{"formula": "Cu3Se2S", "sg": "Amm2", "xc": "r2SCAN, from the Fermi surface", "mean plasma frequency [eV]": 3.16}
{"formula": "LaCu3SbS2", "sg": "Ama2, orthorhombic", "xc": "r2SCAN, from the Fermi surface", "mean plasma frequency [eV]": 2.49}
{"formula": "Sc3Ir intermetallic", "sg": "Pnma, orthorhombic", "xc": "r2SCAN, from the Fermi surface", "mean plasma frequency [eV]": 1.77}
{"formula": "Nb2V3Ga", "sg": "R-3m", "xc": "r2SCAN, from the Fermi surface", "mean plasma frequency [eV]": 3.04}
{"formula": "FeB-type LaSi", "sg": "Pnma", "xc": "r2SCAN, from the Fermi surface", "mean plasma frequency [eV]": 2.99}
{"formula": "zirconium nickel phosphide ZrNi4P2", "sg": "P4_2/mnm, tetragonal", "xc": "r2SCAN+rVV10, from the Fermi surface", "mean plasma frequency [eV]": 3.35}
{"formula": "NiAs-type NiTe", "sg": "P6_3/mmc, hexagonal", "xc": "r2SCAN+rVV10, from the Fermi surface", "mean plasma frequency [eV]": 5.50}
{"formula": "scandium rhodium germanide ScRhGe", "sg": "P-62m, hexagonal", "xc": "r2SCAN, from the Fermi surface", "mean plasma frequency [eV]": 4.09}